Computed values

A 2D sheet of Ga2TeSe (#160) (3-layer) was studied in PBE+D3(BJ), where its mean distance to the nearest neighbour equals 2.512 Å, its height between the outermost atoms equals 21.11 Å and its mean spacing of the layers equals 8.111 Å.

The (100) surface of GeTiO4 (Cmmm) (13.0 Å film) was studied in DFT-PBE, where its ionization energy equals 7.6 eV.